Calculated properties

compound	space group	case	theory	remark	result
O4PtRu	No. 65	(001)-plane biaxial strain: -2.4%	SevenNet-0 (machine-learned potential)	-	E_strained − E_unstrained 9.559 meV per atom; mean biaxial stress (tension positive) -5.962 GPa
zircon-type BiO4V	-	(001)-plane biaxial strain: -1.6%	PBEsol	-	E_strained − E_unstrained 4.531 meV per atom; mean biaxial stress (tension positive) -3.300 GPa
RuSn2	No. 140	(110)-plane biaxial strain: +2%	PET-OMAD-S (machine-learned potential)	-	E_strained − E_unstrained 9.866 meV per atom; mean biaxial stress (tension positive) 3.986 GPa
Al3As2Ga2P3	No. 160	(0001)-plane biaxial strain: +1%	PBEsol	-	E_strained − E_unstrained 2.314 meV per atom; mean biaxial stress (tension positive) 1.717 GPa
L12 Rh3V	-	[111] axis strained uniaxially by +1.5%	MACE-MPA-0 (machine-learned potential)	-	E_strained − E_unstrained 4.101 meV per atom; tension-positive uniaxial stress 6.224 GPa
Ni5Ta	No. 189	[0001] axis strained uniaxially by -1.5%	MACE-MPA-0 (machine-learned potential)	-	E_strained − E_unstrained 2.366 meV per atom; tension-positive uniaxial stress -4.284 GPa
Ag2AsCuTe4	No. 82	(110)-plane biaxial strain: +1%	HSE06	-	E_strained − E_unstrained 1.324 meV per atom; mean biaxial stress (tension positive) 0.709 GPa
hexagonal GaInO3	-	applied [0001]–[11-20] shear of +2.25%	SCAN+rVV10	-	E_strained − E_unstrained 0.473 meV per atom; tangential stress 2.240 GPa
BeS4Zn3	No. 215	[001] axis strained uniaxially by -0.8%	r2SCAN	-	E_strained − E_unstrained 0.261 meV per atom; tension-positive uniaxial stress -0.571 GPa
SSeZn2	No. 156	[0001] axis strained uniaxially by +2.25%	MACE-MPA-0 (machine-learned potential)	-	E_strained − E_unstrained 3.678 meV per atom; tension-positive uniaxial stress 2.372 GPa
Cu2InAlSe4	I-4	+0.75% biaxial strain in the (001) plane	LDA	-	E_strained − E_unstrained 0.518 meV per atom; mean biaxial stress (tension positive) 0.560 GPa
white tin (Sn)	-	under uniaxial strain of -3.6% in the [100] direction, other dimensions fixed	HSE06	doubtful	E_strained − E_unstrained 10.01 meV per atom
GeSiSn2	No. 160	(0001)-plane biaxial strain: +3%, cell clamped out of plane	PET-OMAD-S (machine-learned potential)	-	E_strained − E_unstrained 19.07 meV per atom; mean biaxial stress (tension positive) 3.388 GPa
Li3TaSe2Te2	Cmm2	+1.5% uniaxial strain along [010], other dimensions held	PET-OMat-S (machine-learned potential)	-	E_strained − E_unstrained 0.369 meV per atom; tension-positive uniaxial stress 0.229 GPa
InGa3As2Sb2	R3m	+1.5% biaxial strain in the (11-20) plane	r2SCAN	-	E_strained − E_unstrained 4.402 meV per atom; mean biaxial stress (tension positive) 1.726 GPa
Ga2SSe	No. 160	(0001)-plane biaxial strain: -1%	r²SCAN+D3(BJ)	-	E_strained − E_unstrained 2.163 meV per atom; mean biaxial stress (tension positive) -1.449 GPa